First-principles data

HSE06 gives tetragonal ordered K₀.₇₅Rb₀.₂₅Cl₂F (#139) a ΔHf of -1.40 eV/atom.
SevenNet-l3i5+D3(BJ) (machine-learned potential) gives SiCl2F3I (Cmce) (remark: doubtful: it relaxed to a cell whose proportions differ from the given one's by over 8%) a ΔHf of -1.84 eV/atom.
HSE06 predicts that tetragonal ordered Ga₀.₂Al₀.₈Sb₀.₄As₀.₆ (#119) has a ΔHf of -0.46 eV/atom.
PET-OMAD-S (machine-learned potential) gives tetragonal yttrium palladium zinc silicide (Y₂Pd₃ZnSi₄) (#115) a ΔHf of -0.88 eV/atom.
PBEsol gives monoclinic Pd-Al compound Pd₅Al₂ (#15) a ΔHf of -0.68 eV/atom.
r2SCAN gives tetragonal strontium scandium oxide (Sr₂Sc₂O₅) (#123) a ΔHf of -3.42 eV/atom.
r2SCAN predicts that tetragonal molybdenum chromium silicide (Mo₄CrSi₃) (#140) has a ΔHf of -0.36 eV/atom.
MS-PBEl predicts that TaRh2Al5 (I4/mmm) has a ΔHf of -0.70 eV/atom.
PET-OMat-S (machine-learned potential) predicts that trigonal Zn₃SiGe₂C₃S₃ (#159) has a ΔHf of -0.03 eV/atom.
r²SCAN+rVV10 gives a freestanding sheet of ordered WSSe₀.₅Te₀.₅ (remark: doubtful: it includes the strain energy of another functional's geometry) a ΔHf of -0.57 eV/atom.
PBEsol gives monoclinic Ca₂Fe₂Ge₂N (#12) a ΔHf of -0.67 eV/atom.
SevenNet-l3i5 (machine-learned potential) gives orthorhombic Tl₂PdF₃I (#38) a ΔHf of -1.33 eV/atom.